First-principles data

When Pt3SeS3Te2 in P3m1 (P3m1 order with 0% unlike pairs) is calculated with OFR2, the density of states within about 0.4 eV of the Fermi level is 0.284 states/eV per atom.
We ran HSEsol on CdMnGe in P4/nmm, no. 129 (constrained to the CdMnSi lattice) (remark: doubtful) and found that its largest spin moment on one atom is 4.164 μB.
When ReFe2Si in Fm-3m is calculated with PET-OMat-S (machine-learned potential) (remark: without LO-TO splitting), the top optical phonon is 283 cm-1.
When MgCuSb in P63/mmc, no. 194 is calculated with PET-MAD-S 1.6 (machine-learned potential), the lowest optical phonon at the zone centre (negative if imaginary) is -97.42 cm⁻¹.
When CdAl4Sb4Se in R3m, no. 160 is calculated with HSE, the energy of formation is -0.39 eV/atom.
We ran GGA-PBEsol on ZnHfO3 in Amm2, no. 38 and found that its calculated band gap is 2.44 eV.
We ran LAK on V4Mo3Ir in P4/mmm, no. 123 (remark: doubtful: it includes the strain energy of another functional's geometry) and found that its energy of formation is -0.23 eV/atom.
We ran GGA-PBEsol on SiGe in P-6m2, no. 187 (ε_biax = +1.5% in the (10-10) plane, all other strains zero) and found that its lowest optical phonon at the zone centre (negative if imaginary) is 61.58 cm⁻¹.
We ran HSE on Bi2O2Te (bismuth oxytelluride) in I4/mmm, no. 139 (+3% shear deformation between [100] and [001]) and found that its mean distance to the nearest neighbour is 2.520 Å, its shortest distance from Te to its first shell of neighbours is 3.360 Å and its longest distance from Te to its first shell of neighbours is 4.401 Å.
We ran GLLB-SC on Ga2AsSb in Aem2, no. 39 and found that its calculated band gap is 0.35 eV. Experiment gives GaAs0.5Sb0.5 (alloy, F-43m) a band gap of 0.81 eV.
When Sc6ZrSnO2 in Cm, no. 8 is calculated with GGA-PBEsol, the energy of formation is -1.39 eV/atom.
When SrCu2S2 in I4/mmm, no. 139 is calculated with PBEsol+D3, the volume is 16.8 Å³/atom.